DFT results

rSCAN predicts that GaAlBP3 (P3m1) (+1.5% biaxial strain in the (0001) plane, other dimensions held) has a calculated Eg^dir of 1.190 eV.
TM predicts that hexagonal AlPtY (P6̄2m, no. 189) has a ΔHf of -1.04 eV/atom.
r2SCAN+D3(BJ)-ATM predicts that spinel In₂CdO₄ (+1% (110) biaxial strain) has an average electronic part of the relative permittivity of 4.411 and a polarization-averaged long-wavelength refractive index of 2.100.
BEEF-vdW gives trigonal Zr₂VSe₆ (P3̄1m, no. 162) a total magnetic moment per atom of 0.12 Bohr magnetons per atom.
r2SCAN gives rhombohedral CuK₅Sb₂ (R3̄m, no. 166) a unit-cell parameter a of 5.941 angstrom, a c lattice constant of 28.10 angstrom, a density ρ of 2.915 g/cc and an average nearest-neighbor distance ⟨dNN⟩ of 3.158 angstrom.
AM05 predicts that rhombohedral V₂TiC₂ (R3̄m, no. 166) has a density of states N(E) averaged over approximately EF ± 0.2 eV of 0.345 states/eV per atom.
r2SCAN predicts that tetragonal Al₂AsSb (P4̄m2, no. 115) (-0.5% [110] uniaxial strain) has a strain-induced change in total energy of 0.141 meV per atom and a stress along the uniaxial loading direction (positive for tension) of -0.344 GPa.
rSCAN predicts that Ti2Rh (Fd-3m) has an atomic volume of 15.1 Å³/atom.
WC predicts that tetragonal NbW₃Si₈ (P4/mmm, no. 123) has a calculated energy gap of 0.00 eV.
GFN1-xTB (tight binding) gives orthorhombic B₂NP (Pmn2₁, no. 31) an atomic volume of 8.8 Å³/atom.
WC gives orthorhombic TaNb₃AsBi₃ (Pmm2, no. 25) a density of states N(E) averaged over approximately EF ± 0.2 eV of 0.288 states/eV per atom.
HISS+SOC predicts that Au4CuGaAs (P4/mmm) (remark: doubtful: it relaxed to a cell whose proportions differ from the given one's by over 8%) has an atomic volume of 17.4 Å³/atom.
TASK gives tetragonal TiSiS₄ (I4₁/amd, no. 141) (remark: doubtful) an electron effective mass of 1.69 mₑ.
LDA predicts that hexagonal RbBrF₂ (P6₃/mmc, no. 194) (-2% (0001) biaxial strain) has an atomic volume of 24.2 Å³/atom.
RPA@r2SCAN gives CaMoN2 (P63/mmc) a ΔHf of -0.93 eV/atom.
HSE06 predicts that TiCu3 (Fm-3m) has an elastic stiffness constant C13 of 135.1 GPa, an elastic stiffness constant C33 of 150.8 GPa, an elastic stiffness constant C44 of 83.67 GPa and a Poisson's ratio from the Hill-averaged bulk and shear moduli of 0.384.
SevenNet-l3i5 (machine-learned potential) gives orthorhombic ZnNiSc₂ (Amm2, no. 38) a G_Hill of 15.84 GPa, a Young's modulus (Voigt–Reuss–Hill average) of 43.95 GPa, a Poisson's ratio from the Hill-averaged bulk and shear moduli of 0.387, a longitudinal sound speed in the polycrystalline material of 4.237 km s⁻¹, a vt (polycrystal) of 1.817 km s⁻¹ and a Debye temperature from elastic constants of 231.1 K.
LAK predicts that tetragonal AgPtZn₂ (P4/mmm, no. 123) (remark: doubtful) has a Fermi-surface average of vF of 11.15 10⁵ m/s.
PBEsol gives CaGeC (P4/nmm) a K0 of 63 GPa.
PBEsol predicts that rhombohedral Nb₂N (R3̄m, no. 166) (at a pressure of 8 GPa) (remark: without LO-TO splitting) has a highest phonon wavenumber at q = 0 (without LO–TO splitting) of 582 cm⁻¹.
PBEsol gives tetragonal GaPd₆Nb (P4/mmm, no. 123) a density of states N(E) averaged over approximately EF ± 0.2 eV of 0.206 states/eV per atom, a G_Hill of 89.85 GPa, a Young's modulus (Voigt–Reuss–Hill average) of 235.1 GPa, an elastic stiffness constant C11 of 297.7 GPa, an elastic stiffness constant C12 of 160.9 GPa and an elastic stiffness constant C13 of 160.0 GPa.
MS-PBEl predicts that rhombohedral SnTi₂N (R3̄m, no. 166) has an atomic volume of 14.7 Å³/atom.
HSE06 predicts that Rh6CuNiAl4 (I4/mmm) (-2.25% biaxial strain in the (100) plane, other dimensions held) has a total magnetic moment per atom of 0.14 Bohr magnetons per atom.
r2SCAN gives tetragonal Al₃Rh₂Ta (P4/mmm, no. 123) a density of states N(E) averaged over approximately EF ± 0.4 eV of 0.331 states/eV per atom and a maximum zone-centre vibrational frequency of the computational cell of 403.6 cm⁻¹.